DFT results

Within r2SCAN on HSE06 geometries, substitutional Si on the N site in GaN (charge 0, spin 1/2, about C1 symmetry, nucleus: Ga with 3 N at 1.93 to 1.96 Å and 1 Si at 2.23 Å, 2.23 Å from the atom with the most spin) (remark: the isotropic part lacks core polarization; in a test radical the isotropic part was over 25% off the all-electron value) is found to have an isotropic hyperfine parameter a(⁶⁹Ga) of 23.2 MHz and an axial hyperfine coupling constant b of ⁶⁹Ga (with A∥ = a + 2b) of 15.8 MHz. A Ga atom (bonded to 4 O; 3.02 Å from the defect) at interstitial H (charge +1; as a hydroxyl; nearest metals In at 2.6 Å, Ga at 2.7 Å, Zn at 2.7 Å, Zn at 2.8 Å and Ga at 3.0 Å) in InGaZnO4 (amorphous) was studied in DFT (r2SCAN) (remark: such values missed their lab check; a learned potential made the glass), where its C_Q (e²qQ/h) of ⁷¹Ga equals 24.0 MHz and its EFG asymmetry parameter η equals 0.78. Within hybrid DFT (HSE06), N at an interstitial site in Si (total magnetization (μB): 0 for q = +1, 1 for q = 0) (remark: other motions may carry the capture; such barriers missed their lab check, and real ones can be far lower) is found to have a Marcus barrier for electron capture in charge state +1 of 0.48 eV. Within r2SCAN+rVV10, the reaction OH* + PhCOOH → C7H5O2* + H2O (PhCOOH = benzoic acid) on methylated amorphous SiO2 (a model of SiOCH), with 2.8 Si-CH3 and 1.4 OH per nm² (1.45 nm² cell) (remark: one patch of a glass that a learned potential made; the slab may have a lower form) is found to have a partial charge of the reacting Si atom at the transition state from Bader analysis of 3.35 e and a partial charge of the reacting H atom at the transition state from Bader analysis of 0.63 e. Within RPBE, a cluster of 4 Cu atoms on Ru(0001) precovered with 0.25 ML of O at hcp sites in a (2×2) pattern (best structure from the search, no reaction with the substrate) (remark: the same calculation in r2SCAN+rVV10 missed its lab check; rests on an intact structure that is metastable against reacting with the surface) is found to have an energy gain per atom on clustering of isolated adatoms (positive if clustering is favourable) of 0.19 eV, a dissociation energy for loss of one atom as an isolated adatom of 0.30 eV, a formation energy per metal atom (reference: bulk metal) of 0.53 eV, an average binding energy per atom of the supported cluster, free-atom reference (positive = bound) of 2.50 eV and an energy required to break up into separate 2- and 2-atom clusters on the surface of 0.54 eV. substitutional Al at a site 4.1 Å below the Cu(111) surface was studied in r2SCAN+rVV10 on rescaled rev-vdW-DF2 geometries (remark: the same calculation in rev-vdW-DF2 missed its lab check on pure metals), where its substitutional energy of Al at the Cu site (μ_Al and μ_Cu from the pure solids) equals -0.72 eV. An O atom (bonded to 2 In, 1 Ga and 1 Zn at 1.96 to 2.10 Å) in amorphous mixed oxide of indium, gallium and zinc in the atomic proportions 4:1:1 (defect-free quenched configuration #4) was studied in r2SCAN with semicore states (remark: such values missed their lab check; a learned potential made the glass), where its oxygen-17 quadrupolar coupling C_Q equals -2.21 MHz. the gas-phase reaction Si(SiH3)(OMe)3 → Si(SiH3)(OMe)2 + OMe was studied in ωB97M-V//PBE0-D3(BJ) (remark: not checked against measurements), where its bond dissociation enthalpy at 298 K equals 490.1 kJ/mol, its free energy change ΔG for the reaction at 298 K, 1 bar equals 436 kJ/mol, its free energy change ΔG for the reaction at 500 K, 1 bar equals 398 kJ/mol and its free energy change ΔG for the reaction at 700 K, 1 bar equals 360 kJ/mol. Within harmonic transition-state theory on r2SCAN+rVV10//rev-vdW-DF2, the reaction CH3CCHCCH* → CH2CCHCCH* + H* on Al/Ir-terminated IrAl(110) (remark: the same calculation in rev-vdW-DF2 missed its lab check on barriers) is found to have a log10 of the forward rate constant in s⁻¹ at 200 °C of 3.1, a log10 of the forward rate constant in s⁻¹ at 300 °C of 4.6, a log10 of the forward rate constant in s⁻¹ at 400 °C of 5.7 and a log₁₀(k_−1/s⁻¹), reverse step, per site with θ = 1 for each reacting adsorbate, T = 300 °C of 5.1. gaseous CoMe(CO) (name: carbonyl(methyl)cobalt) was studied in PBE0-D3(BJ)//ωB97X-D3(BJ) (remark: not checked against measurements), where its IP_vert equals 8.38 eV, its adiabatic ionization energy equals 7.82 eV and its vertical electron affinity equals 0.81 eV. Within transition-state theory on r2SCAN+rVV10, the reaction aniline → NHPh* + H* (by N-H scission) on a-HfO2 surface covered with fluorine at 6.7 atoms/nm² (1.19 nm² surface unit cell, gas-phase pressure of 10 Pa) (remark: this method missed its lab check on sticking probabilities; includes a rearrangement of the surface; one patch of a glass that a learned potential made; the product can fall back, so it assumes a further step that takes 1 s; the slab has a lower form; with estimated vibrations) is found to have a log10 of the net rate per site in s⁻¹ at 150 °C, for this reaction in the absence of competing ones of -12.7, a log10 of the net rate per site in s⁻¹ at 250 °C, for this reaction in the absence of competing ones of -10.5, a log10 of the net rate per site in s⁻¹ at 350 °C, for this reaction in the absence of competing ones of -10.6 and a log10 of the net rate per site in s⁻¹ at 450 °C, for this reaction in the absence of competing ones of -11.0. RuO4 adsorbed on a full inhibitor layer of HCOOH (bound by HCOOH + NH2* → CHO2* + NH3; 4.3 per nm²), less one molecule per cell, on amorphous Si3N4 with 4.3 NH2 and 4.3 NH per nm² (1.16 nm² cell) was studied in transition-state theory on rev-vdW-DF2//r2SCAN+rVV10 (remark: not checked against measurements; one patch of a glass that a learned potential made; the slab has a lower form; with estimated vibrations), where its Ea(molecular desorption, 250 °C) in the Arrhenius rate law equals 0.41 eV, its log10 of the rate coefficient for molecular desorption in s⁻¹ at 150 °C equals 10.5, its log10 of the rate coefficient for molecular desorption in s⁻¹ at 250 °C equals 11.5 and its log10 of the rate coefficient for molecular desorption in s⁻¹ at 350 °C equals 12.1. free-standing 2H-MoS2 monolayer with an S interstitial inside the layer was studied in rev-vdW-DF2 (remark: the same atoms are lower as another defect; such values missed their lab check), where its (0/-1) acceptor level above the valence band equals 2.04 eV, its (0/-1) acceptor level below the conduction band equals -0.31 eV and its vacuum-aligned ε(0/-1) equals -4.12 eV. Within rev-vdW-DF2, the reaction cyclo[CCH(O)CCHCHCH]* → CCHCHCHCCHO* on Mo(111) (remark: not checked against measurements) is found to have a reaction energy with each species adsorbed separately of -0.42 eV. Within hybrid DFT (HSE06), Si on C's site next to interstitial H in 4H-SiC in P63mc (4H polytype, charge 0, spin 1/2, on the hexagonal site of C, about Cs symmetry, nucleus: H with 2 Si at 1.66 to 1.84 Å, part of the defect and with the most spin) (remark: this charge is never the stable one) is found to have a smallest-magnitude principal value of the ¹H hyperfine tensor of 491 MHz, a ¹H A-tensor principal component of second-largest magnitude of 492 MHz and a strongest principal component of the ¹H hyperfine interaction of 500 MHz.